With DD-r2SCAN, we obtain for Re at the Hf position in baddeleyite-type HfO2 (spin magnetic moments of 0 and 1 μB in charge states -3 and -4, respectively, metastable in charge state -3) (remark: one charge is never the lowest (negative U); a lower electronic state was found; the host also self-traps holes; such values missed their lab check) an emission width at 0 K (hole capture at charge -4) of 0.50 eV. With HSE06 hybrid DFT, we obtain for Mo at the Si position in 4H-CSi (Si_k site, net magnetic moment 0 μB when the charge is +2 and 1 μB when it is +1) (remark: such values missed their lab check) an emission width at 0 K (electron capture at charge +2) of 0.40 eV.